Q: What does SCAN+rVV10 give for SnZrC2 (space group P3m1)?
A: The formation energy is 0.21 eV per atom.

Task: estimate the DFT-LDA result for In5Al2As5P2 (space group R3m) (remark: doubtful: the gap is so narrow that the bands may be inverted).
Answer: hole mass (harmonic mean over directions) 0.063 m_e

Q: What does PET-OMat-S (machine-learned potential) give for Hg2CdSe2Te (space group Imm2) (remark: without LO-TO splitting)?
A: The highest zone-center phonon frequency is 164 cm⁻¹.

Task: estimate the N12 result for Cd2Zn3S2Te3 (space group R3m) (+0.8% biaxial strain in the (0001) plane).
Answer: energy relative to the unstrained cell 0.664 meV/atom and mean in-plane stress, positive in tension 0.733 GPa

Task: estimate the PBEsol+DMFT result for Pb2CrO4 (space group I4/mmm).
Answer: calculated band gap 0.00 eV

Task: estimate the AM05 result for Ga5Al2P3Sb4 (space group R3m).
Answer: calculated band gap 0.00 eV

Task: estimate the r²SCAN-L result for CuCrNb2 (space group Fm-3m).
Answer: formation energy 0.16 eV per atom

Task: estimate the GGA-PBEsol result for AgY2NaSe4 (space group P2/m) (under uniaxial strain of -2% in the [010] direction).
Answer: calculated band gap 1.24 eV

Q: What does HISS give for RhMnTiSi (space group F-43m)?
A: The elastic constant C44 is 169.1 GPa, the Poisson's ratio (Hill average) is 0.228, the longitudinal speed of sound in a polycrystal is 7.756 km/s, the transverse speed of sound in a polycrystal is 4.602 km/s and the elastic Debye temperature is 656.0 K.

Q: What does GGA-PBEsol give for La2BaO2 (space group I4/mmm) (fixed BaY2O2 cell)?
A: The calculated band gap is 0.00 eV.

Task: estimate the DFT-LDA result for ZnMg2SSe2 (space group Imm2).
Answer: calculated band gap 1.99 eV

Q: What does PET-OMAD-S (machine-learned potential) give for BaSrTe2 (space group P4/mmm) (at 3 GPa)?
A: The mean lattice thermal conductivity at 300 K is 8.676 W/(m K), the lattice thermal conductivity across the c axis at 300 K is 9.181 W/(m K), the lattice thermal conductivity along the c axis at 300 K is 7.668 W/(m K) and the mean lattice thermal conductivity at 300 K with a single isotope of each element is 8.829 W/(m K).

Q: What does GGA-PBEsol give for Lu2MgSiO6 (space group I4/m)?
A: The formation energy is -3.13 eV per atom.

Q: What does HSE give for D022 VNi3 (space group I4/mmm) (+0.75% biaxial strain in the (001) plane)?
A: The density of states within about 0.2 eV of the Fermi level is 0.355 states/eV per atom, the mean Fermi velocity is 4.613 10⁵ m/s, the energy relative to the unstrained cell is 1.282 meV/atom and the mean in-plane stress, positive in tension is 2.528 GPa.

Task: estimate the GGA-PBEsol result for Pd3Mo (space group I4/mmm).
Answer: lowest optical phonon at the zone centre (negative if imaginary) 146.1 cm⁻¹

Q: What does r²SCAN give for AlCoIrTi (space group F-43m) (at 12 gigapascals)?
A: The lowest optical phonon at the zone centre (negative if imaginary) is 213.5 cm⁻¹.

Q: What does DFT-LDA give for CaAl2C2 (space group P-3m1)?
A: The elastic constant C13 is 52.86 GPa, the elastic constant C33 is 260.3 GPa, the elastic constant C44 is 117.3 GPa, the Poisson's ratio (Hill average) is 0.164, the longitudinal speed of sound in a polycrystal is 9.734 km/s and the transverse speed of sound in a polycrystal is 6.173 km/s.

Task: estimate the evGW0@r²SCAN result for AlSc2Ga2N5 (space group R3m) (at 9 gigapascals).
Answer: calculated smallest direct gap 2.750 eV

Q: What does HSE give for Cd6SeSTe4 (space group C2)?
A: The calculated band gap is 0.70 eV.

Task: estimate the GGA-PBEsol result for AlIn2P2As (space group P-3m1).
Answer: volume 19.6 Å³ per atom

Q: What does HSE give for MgY2Zn (space group Fm-3m)?
A: The lowest optical phonon at the zone centre (negative if imaginary) is 102.9 cm⁻¹.

Task: estimate the PBEsol+DMFT result for Al3Ru (space group Pm-3n).
Answer: largest lasting moment of a d shell in the paramagnet 0.058 μB, largest instantaneous moment of a d shell 1.404 μB and mass enhancement of the quasiparticles 1.071

Task: estimate the r²SCAN+rVV10 result for CuNiSr2Sb2 (space group P-6m2) (+2.4% (0001) biaxial strain).
Answer: density of states within about 0.2 eV of the Fermi level 0.686 states/eV per atom, energy relative to the unstrained cell 13.86 meV/atom and mean in-plane stress, positive in tension 3.383 GPa

Q: What does PET-OMat-S (machine-learned potential) give for B2 MnNi (ε = +4.5% along [001], all other strain components zero)?
A: The energy relative to the unstrained cell is 12.83 meV/atom and the uniaxial stress, positive in tension is 7.088 GPa.

Q: What does PET-OMat-S (machine-learned potential) give for Mg2Li2SbAs (space group P4mm)?
A: The lowest optical phonon at the zone centre (negative if imaginary) is -95.07 cm⁻¹.

Task: estimate the HISS result for Al2YLa (space group P4/mmm).
Answer: elastic constant C33 96.51 GPa, elastic constant C44 66.63 GPa and Poisson's ratio (Hill average) 0.215

Task: estimate the r²SCAN result for AlInZn3Se5S (space group R3).
Answer: mean electron effective mass 0.18 electron masses

Task: estimate the HSE12+SOC result for Al2Hg (space group Fm-3m).
Answer: volume 20.0 Å³ per atom

Q: What does DFT-LDA give for NbTa2N3 (space group Cm)?
A: The density of states within about 0.2 eV of the Fermi level is 0.066 states/eV per atom.

Task: estimate the GGA-PBEsol result for Hg2Cd3SeTe4 (space group R3m) (-2.4% biaxial strain in (10-10), no Poisson relaxation).
Answer: lowest optical phonon at the zone centre (negative if imaginary) 14.20 cm⁻¹

Task: estimate the MACE-MPA-0 (machine-learned potential) result for MnCdS2 (space group Pmm2) (remark: not the ground state).
Answer: volume 24.1 Å³ per atom

Task: estimate the r²SCAN result for silver bismuth tungstate (AgBiW2O8) (space group P-1) (remark: without LO-TO splitting).
Answer: highest zone-center phonon frequency 883 cm⁻¹